crystal & symmetry & case & method & remark & result \\
\hline
SiGeO4 & I-4 & +3.6% shear strain between [100] and [001] & HSEsol & - & calculated VBM–CBM gap 6.73 eV \\
MgZr4N5 & #71 & - & rev-vdW-DF2 & doubtful: it includes the strain energy of another functional's geometry & formation energy per atom -1.83 eV/atom \\
ScAgZn6 & #123 & - & SevenNet-0 (machine-learned potential) & doubtful: it relaxed to a cell whose proportions differ from the given one's by over 8% & polycrystalline shear modulus in the Voigt-Reuss-Hill approximation 11.43 GPa; E_VRH 32.74 GPa; elastic stiffness c11 98.96 GPa; elastic stiffness c12 69.91 GPa; elastic stiffness c13 74.72 GPa; elastic stiffness c33 91.66 GPa \\
V2TeSe6 & #162 & - & rev-vdW-DF2 & - & mean density of states in a window of roughly ±0.2 eV centred on E_F 1.000 states/eV per atom; near-E_F spin polarization 92.92 %; maximum atom-resolved spin moment 1.300 μ_B \\